Computed values

When a surface Zn atom (bonded to 3 O, and to N of the adsorbate; 1.1 Å below the adsorbate-free surface's top heavy atom) beside the adsorbed product of the step O-Sn(iPr)(NMe2)2* + H2O → O-Sn(iPr)(NMe2)(OH)* + HNMe2 (earlier: Sn(iPr)(NMe2)3 binds at O-H and loses NMe2 as HNMe2) on hydroxylated wurtzite ZnO(0001) with a bridging OH density of 5.6 × 10¹⁴ cm⁻² (coverage 0.92 per nm²) is calculated with r2SCAN+rVV10 (remark: the slab has an unscreened polarization field; the product may have lower forms), the Zn-O bond length (min) is 1.98 angstrom, the maximum Zn–O bond length is 2.04 angstrom and the substrate–adsorbate bond distance d(Zn–N) is 2.05 angstrom.